Calculated properties

[PBEsol] triclinic CsH4Rb3Se4 (P1, triclinic): computed minimum direct band gap = 2.521 eV
[LDA] rhombohedral Ba3LaO9Y3 (R3, rhombohedral): ΔHf = -3.5 eV per atom
[r2SCAN+SOC] rhombohedral AlCuMo3Nb3 (R3, rhombohedral): average volume per atom = 16 Å³ per atom
[LDA] hexagonal AsCuSr (P63/mmc, hexagonal): near-Fermi-level density of states (DOS, window half-width ≈ 0.2 eV) = 0.107 states/eV per atom
[HSE06] orthorhombic Co9CuPd2 (Immm, orthorhombic) (remark: doubtful: the cell isn't fully relaxed): ΔHf = -0.2 eV per atom
[PBEsol] InAlPAs (R3m), +1% biaxial strain in the (0001) plane: average volume per atom = 24 Å³ per atom
[r2SCAN+SOC] TaHfV2N4 (Pmm2): near-Fermi-level density of states (DOS, window half-width ≈ 0.2 eV) = 0.531 states/eV per atom
[PBEsol] In2SnSTe2 (P3m1): ΔHf = -0.3 eV per atom
[PET-OMat-S (machine-learned potential)] orthorhombic diindium sulfide (Cmcm, orthorhombic) (remark: without LO-TO splitting): highest phonon wavenumber at q = 0 (without LO–TO splitting) = 138 cm⁻¹
[N12-SX] MnSnF6 (P-1), on the lattice of CuSnF6: magnetization M = 0.6 μ_B/atom
[PBEsol] Sc2NiZn (Fm-3m): electrical resistivity at 300 K = 29 μΩ-cm
[HSE06] monoclinic S2Se2SiSn (C2, monoclinic): ΔHf = -0.5 eV per atom
[HSE06] orthorhombic HgPbS2 (Pmc21, orthorhombic): me* = 0.50 m0
[PBEsol] tetragonal Au2Sc3Zn (P4/mmm, tetragonal) (remark: without LO-TO splitting): highest phonon wavenumber at q = 0 (without LO–TO splitting) = 239 cm⁻¹
[HSE06] cubic Nb3W5 (Im-3m, cubic), constrained to the V3W5 lattice: lowest ω_opt(Γ) (< 0 if imaginary) = 171.0 cm⁻¹
[PBEsol] tetragonal NaSTl (P4/nmm, tetragonal) (remark: doubtful): hole effective mass (harmonic mean over directions) = 1.915 m0
[PBEsol] monoclinic BiS2Se2Tl2Y (P2/m, monoclinic): ΔHf = -0.9 eV per atom
[HLE16] tetragonal yttrium oxide fluoride (P4/nmm, tetragonal): mean electronic dielectric constant ε∞ = 3.009, directionally averaged long-wavelength refractive index = 1.735, optical birefringence (extraordinary minus ordinary) = -0.141 [experiment: refractive index = 1.682 (tetragonal, at 589 nm, least principal value)]
[HSE06] hexagonal CHfSW (P-6m2, hexagonal) (remark: doubtful: it includes the strain energy of another functional's geometry): ΔHf = -0.7 eV per atom
[r²SCAN] tetragonal AuInS2 (P-4m2, tetragonal): computed bandgap = 0.0 eV
[r²SCAN] tetragonal CaCoRuSi2 (I-4m2, tetragonal): computed bandgap = 0.0 eV
[r²SCAN] HfTiSnO6 (P312): average volume per atom = 11 Å³ per atom
[B3PW91] enargite-type copper(I) tetrathiophosphate, biaxially strained by -1.5% in the (010) plane, cell otherwise fixed: computed minimum direct band gap = 2.826 eV
[HSE06] LiNi2Au9 (P-3m1): lowest ω_opt(Γ) (< 0 if imaginary) = 40.27 cm⁻¹